With DFT-PBEsol, we obtain for the band of the bend of OH bonded to two Al (the highest in wavenumber of 3 such; 8 modes per cell) at the reacting site before the step O-H* + MoOCl4 → O-MoOCl3* + HCl on hydroxylated α-Al$_{2}$O$_{3}$(0001) with a bridging OH density of 15.3 nm⁻² (A$_{cell}$ = 1.4 nm²) (remark: not checked against measurements; less sure, as it couples to atoms that were held; rough, from few k-points) an infrared intensity per cell, sum of the two in-plane polarizations of 1200 km/mol.
Calculations on the aqueous oxidation of the Si-Si bond of Si(SiH3)(OH)2-SiH3 (a cluster model of silicon) by H2O2 with F⁻ (3 further explicit waters, etchant at 1 mol/L, its parts already together, multistep oxidation) with LC-ωPBE-D3(BJ)/SMD//B3LYP-D4 (remark: this method missed its lab check; in ωB97M-V/SMD it lies below a neighboring minimum, so is no barrier from that side) yield a Gibbs free energy of the first transition state (Si-O bond formation and H transfer) relative to the separated reactants at 25 °C of 55.7 kJ/mol.
Calculations on the gas-phase ionizing electron–CF$_{3}$CH$_{2}$I collision yielding I + CF$_{3}$CH$_{2}$⁺ + 2e with the ion in a rearranged structure (parent molecule: 1,1,1-trifluoro-2-iodoethane) with r2SCAN-D4//ωB97X-D3(BJ) yield a reaction threshold energy from thermochemistry at 0 K of 11.19 eV.
With r2SCAN+rVV10, we obtain for the reaction [Cl]* + Ru(EtCp)2 → EtCp* + [Cl]Ru(EtCp) (Ru(EtCp)2 = bis(ethylcyclopentadienyl)ruthenium) at a full inhibitor layer of chlorotrimethylsilane (bound by SiMe3Cl → SiC3H9* + Cl*; 2.2 per nm²) on clean TiN(100) surface (slab cell with a surface area of 1.78 nm²) (remark: not checked against measurements; the reference layer relaxed to a lower form) an energy of the separated products relative to the separated reactants of 3.89 eV.